Compound; Space group; Case; Method; Remark; Result
zinc orthosilicate (Zn2SiO4); I-42d; neutral V_Si, 28-atom supercell; HSE06@PBE; -; "theoretical gap between filled and empty levels 1.738 eV; net spin moment of the cell 4 μB; largest spin moment on one atom 0.469 μB"
Al2GeO7Si(010) slab; Cm; thickness t = 7.8 Å; PBEsol; -; ionization energy 7.4 eV
CsMn2P2; I4/mmm; neutral Mn vacancy, 25-atom cell; PBEsol; -; "density of states within about 0.4 eV of the Fermi level 0.629 states/eV per atom; spin polarisation near the Fermi level -45.57 %; net spin moment of the cell 16.08 μB; largest spin moment on one atom 1.728 μB"
ordered Ge0.5Si0.5O2(110) slab; I4_1md; thickness t = 4.3 Å; PBEsol; -; electron affinity 5.5 eV
Na6HgSb; P-6m2; -; PBEsol; -; "lattice constant a 6.879 Å; lattice constant c 5.452 Å"
CN3Zr4(11-20) slab; R-3m; thickness t = 6.5 Å; PET-OMAD-S (machine-learned potential); -; surface energy 3.0 J/m²
ordered Hf0.5Ti0.5C; P4/mmm; W_Ti, on 1 of 8 sublattice sites; AM05; -; density of states within about 0.4 eV of the Fermi level 0.203 states/eV per atom
strontium nitride bromide (Sr2NBr); R-3m; O_N, on 1 of 7 sublattice sites; r2SCAN+rVV10; doubtful: it includes the strain energy of another functional's geometry; substitution energy -2.8 eV